Computed values

According to HSE12s, Ag2CrO2 [P-3m1] (spins up-up-down) has a magnetic moment of 0.20 μB per atom.
According to DFT (r2SCAN), Sc6Lu2SbAs7 [Imm2] (-1% [010] uniaxial strain) has a longest distance from Sb to its first shell of neighbours of 2.912 Å and a mean transverse strain of 0.168 %.
At the DFT (LDA) level, La2CaO4 [Fd-3m] shows a formation energy of -3.50 eV per atom.
According to SevenNet-l3i5 (machine-learned potential), SnGe3Se3Te [Amm2] (biaxially strained by +1% in the (100) plane) has a volume of 26.2 Å³ per atom.
At the SevenNet-l3i5 (machine-learned potential) level, RuV2 [P-3m1] shows a volume of 13.5 Å³ per atom.
At the hybrid DFT (HSE06) level, Ca2SO [Pmma] shows a computed smallest direct gap of 2.047 eV.
At the MACE-MPA-0 (machine-learned potential) level, TiSiC2 [P6_3mc] shows a bulk modulus of 136 GPa.
According to DFT (PBEsol), ScHfAu4Si2 [Amm2] (-1.6% biaxial strain in the (001) plane) has a density of states within about 0.2 eV of the Fermi level of 0.286 states/eV per atom, an energy relative to the unstrained cell of 7.241 meV/atom and a mean in-plane stress, positive in tension of -4.291 GPa.